Task: estimate the LDA result for the (100) surface of InAl2As2Sb in I-4m2 (6.3 Å film).
Answer: electron affinity (EA) 4.9 eV

Q: What does HSE06 give for monoclinic La4RuAu in No. 15 (remark: doubtful: it includes the strain energy of another functional's geometry)?
A: The formation energy per atom is -0.5 eV atom⁻¹.

Task: estimate the r2SCAN result for the cubic MgRuIrGe(110) surface in No. 216 (6.4 Å thin film).
Answer: surface energy γ 1.8 J/m2

Q: What does HSE06 give for a neutral In-on-As antisite (5-fold site) in monoclinic In3AsSb2 in No. 8 (24-atom supercell, elemental reference states) (remark: doubtful: it includes the strain energy of another functional's geometry)?
A: The defect formation energy is 0.3 eV.

Q: What does MACE-MPA-0 (machine-learned potential) give for VMoMn2Co12 in Imm2?
A: The VRH shear modulus G is 93.72 GPa, the VRH Young's modulus is 238.2 GPa, the maximum phonon frequency at Γ (simulation cell) is 253.2 cm⁻¹, the ΔH_mix relative to VMnCo6 (P-6m2) and MoMnCo6 (P-6m2) is 4.128 meV atom⁻¹, the ν_H is 0.271 and the aggregate compressional wave velocity V_P is 5.798 km/s.

Task: estimate the HSE06+D3 result for AlIn3Se10 in P1.
Answer: average distance between Al and its 4 nearest neighbours 2.441 Å

Q: What does PBEsol give for Y-site Al (site 1 of 2) in rhombohedral LaY2LuO6 in No. 146 (1 of 6 replaced)?
A: The a-axis length is 5.754 Å, the lattice parameter c is 14.81 Å, the mean dopant–neighbour distance over the 6 closest atoms is 2.030 Å and the ΔV/V (per-atom volumes) is -3.219 %.

Q: What does LAK give for tetragonal Hf2Ir in No. 140?
A: The DOS within ~0.4 eV of E_F is 0.799 states/eV per atom.